Task: estimate the transition-state theory on ωB97M-V//r2SCAN+rVV10 result for Si2Cl6 adsorbed on amorphous SiO2 with 4.1 OH per nm² (1.45 nm² cell, gas at 10 Pa) (remark: not checked against measurements; one patch of a glass that a learned potential made; the slab has a lower form).
Answer: log10 of the equilibrium fractional coverage by the intact molecule, ignoring reactions (250 °C) -5.9

Q: What does transition-state theory on optB88-vdW//r2SCAN+rVV10 give for Mo(CO)6 adsorbed on a full inhibitor layer of butanal (bound by butanal → C4H7O* + ½ H2; 4.0 per nm²) on clean W(110) (in-plane cell area 1.48 nm², pressure of the gas 10 Pa) (remark: not checked against measurements; with estimated vibrations)?
A: The log10 of the equilibrium fractional coverage by the intact molecule, ignoring reactions (250 °C) is -8.3.